DFT results

glassy Al2SiO5, reaction Al-O + H2 → Al-H + H-O of one molecule with one Al-O bond, at the transition state for one representative 1.74 Å Al–O bond, attacked Al coordinated by 4 O, leaving O by 3 Al at 100° and 129° to that bond
functional: r2SCAN+rVV10
remark: a learned potential made the glass; other bonds change too; the attacked bond doesn't fully break; a higher saddle may lie on the way
Bader charge on Al at the site of attack: 2.49 e
Bader charge q(O) of the leaving atom: -1.56 e
partial charge (Bader) on the attacking H of the molecule: -0.69 e
atoms-in-molecules (AIM) net charge of the transferred hydrogen: 0.57 e

glassy Al3O3N, reaction Al-O + NH3 → Al-NH2 + H-O of one molecule with one Al-O bond, at one 1.86 Å bond picked as typical, with the attacked Al bonded to 5 O and 1 N, and the leaving O to 3 Al at angles of 129° and 140° to the bond, in the product
functional: r2SCAN+rVV10
remark: a learned potential made the glass; other bonds change too
Bader charge on Al at the site of attack: 2.46 e
Bader charge q(O) of the leaving atom: -1.58 e
AIM charge on the nitrogen atom from the reactant molecule: -1.68 e
atoms-in-molecules (AIM) net charge of the transferred hydrogen: 0.66 e

glassy LaAlO3, reaction Al-O + H2O → Al-OH + H-O of one molecule with one Al-O bond, at one 1.73 Å bond picked as typical, with the attacked Al bonded to 4 O, and the leaving O to 2 Al and 2 La at angles of 84°, 118° and 131° to the bond, with the molecule beside it, before it reacts
functional: r2SCAN+rVV10
remark: a learned potential made the glass; other bonds change too
Bader charge on Al at the site of attack: 2.46 e
Bader charge q(O) of the leaving atom: -1.61 e
AIM charge on the oxygen atom from the reactant molecule: -1.37 e
atoms-in-molecules (AIM) net charge of the transferred hydrogen: 0.64 e